Calculated properties

TiFe6Ge (titanium iron germanide) (space group P4/mmm, no. 123)
functional: r2SCAN meta-GGA
number of electrons in occupied 3d states per Ti atom: 3.0
occupied Ti 3d band centre relative to EF: -2.32 eV
number of electrons in occupied 3d states per Fe atom: 6.8
occupied Fe 3d band centre relative to EF: -2.61 eV
number of electrons in occupied 4s states per Ge atom: 1.5
occupied Ge 4s band centre relative to EF: -10.02 eV